With hybrid DFT (HSE06), we obtain for interstitial H near SiO2 on the (0001)/(000-1) faces of 4H-SiC, model 3 (interface 1, 4H-SiC(0001) (Si face) against a-SiO2, site 3.1 Å into the SiO2, nearest neighbours 1 O for charge +1 and 1 Si for charge -1) (remark: one site in one model; a metastable level; its rebonding leaves an atom further out short of a bond; the defect moves or rebonds away from this site; its depth differs with its charge; this method missed its lab check; includes rebonding) a vertical level above valence band of 4H-SiC (charge 0 to +1) of 0.71 eV, a relaxation energy after the vertical transition (charge 0 to +1) of 1.48 eV and a mass-weighted displacement ΔQ between the charge states (+1/0) of 5.2 amu^½ Å.